TiCo<sub>4</sub>Ga<sub>3</sub> (Pmmm, no. 47) by DFT-r2SCAN (remark: doubtful: a missing or small moment may come from starting with too little spin, or none) → density of states within about 0.2 eV of the Fermi level 0.456 states/eV per atom
La3CP (Cmcm) by DFT-PBEsol (remark: without LO-TO splitting) → highest zone-center phonon 360 cm-1
C<sub>2</sub>H<sub>4</sub>Sb<sub>4</sub> (P2<sub>1</sub>/c, no. 14), -2% biaxial strain in the (010) plane by r2SCAN+D3(BJ) → lattice constant a 3.549 Å, lattice constant b 16.74 Å, lattice constant c 12.08 Å, density 4.917 g/cm³, mean distance to the nearest neighbour 1.907 Å, shortest distance from C to its first shell of neighbours 2.133 Å
CoZr<sub>4</sub>N<sub>5</sub> (I4/m, no. 87), spins ferromagnetic by vdW-DF2 → magnetic moment 0.24 μB/atom